When SbAlBr6 [C2/m] is calculated with HSE06+D3, the avg. 1NN shell distance (Br site) is 2.374 angstrom.
We ran rev-vdW-DF2 on AsBr2F [#8] and found that its avg. 1NN shell distance (Br site) is 2.442 angstrom.